Simulation summary

Within r2SCAN on r2SCAN+rVV10 geometries, a surface Ta atom (bonded to 5 N, and to Cl of the adsorbate; 0.6 Å below the adsorbate-free surface's top heavy atom; one of 2 alike) beside intact adsorbed SiH2Cl2 on bare cubic TaN(100), distorted (coverage 0.65 per nm²) (remark: the thin slab distorts; the surface is metastable, as it has a lower form; at best metastable, as a reacted form is lower) is found to have a ground-state Bader charge of Ta of 1.78 e, a final-state partial charge on Ta from Bader analysis, including the charge of the core hole of 1.26 e and a peak-to-peak variation of the initial-state tantalum 4f7/2 shift among like atoms of 0.08 eV. Sc on Hf's site next to Ta on Hf's site in HfZrO4 (Pc) (polar orthorhombic phase, Hf and Zr in alternate (001) planes, charge 0, atom: Ta with 7 O at 1.94 to 2.21 Å, part of the defect) was studied in r2SCAN, where its ground-state Bader charge of Ta equals 2.94 e. Vacancy-mediated Ta diffusion in ScAl (Pm-3m, no. 221) (substitutional on the Al site, paired with V_Al) was studied in r2SCAN, where its Bader atomic charge of tantalum in the transition-state configuration equals -1.39 e, its magnetic moment of Ta at the transition state equals 0 μ_B, its transition-state relaxation volume equals 13.4 Å^3, its shortest Ta-Sc interatomic distance at the saddle point equals 2.88 Å and its shortest Ta-Al interatomic distance at the saddle point equals 2.97 Å. A Ta atom (bonded to 5 Cl, and to 2 N of the surface) of intact adsorbed TaCl5 on bare AlN(10-10) surface (surface coverage 1.08 nm⁻²) was studied in r2SCAN on r2SCAN+rVV10 geometries (remark: partly dissociated, with a bond stretched by over 18%; at best metastable, as a reacted form is lower), where its ground-state Bader charge of Ta equals 2.49 e. A surface Ta atom (bonded to H and 10 Ta, and to Si of the adsorbate; 0.1 Å above the adsorbate-free surface's top heavy atom; Ta-Ta 2.77 to 3.61 Å, Ta-adsorbate Si 2.54 Å; one of 2 alike) beside reacted Si2H6 (split into H2Si2 (on Ta) and 4 × H (on Ta)) on bare Ta(110) (coverage 0.81 per nm²) was studied in r2SCAN on r2SCAN+rVV10 geometries (remark: other products may be lower), where its ground-state Bader charge of Ta equals 0.19 e and its final-state partial charge on Ta from Bader analysis, including the charge of the core hole equals -0.57 e. single Ta atom on freestanding 1H-MoSe2 monolayer with two adjacent Se column vacancies (four Se atoms missing) (where the atom settles on the sheet) was studied in r2SCAN+rVV10, where its q_Bader(Ta) equals 0.96 e, its Hirshfeld atomic spin moment, Ta equals 0.02 μ_B, its total spin magnetic moment equals 1 μ_B, its minimum Ta–Mo separation equals 2.50 Å and its minimum Ta–Se separation equals 2.59 Å. The point defect Ta_{Nb} in NbB2 (P6/mmm, no. 191) was studied in r2SCAN, where its Ta Bader charge equals 1.55 e, its Ta site moment, m(Ta) equals 0 μ_B, its V_rel equals -0.4 Å^3, its nearest Ta–B separation equals 2.44 Å and its nearest Ta–Nb separation equals 3.10 Å. Within r2SCAN, Ta on Ti's site in TiC (Fm-3m) is found to have a Ta Bader charge of 2.08 e, a Ta site moment, m(Ta) of 0 μ_B and a nearest Ta–C separation of 2.18 Å.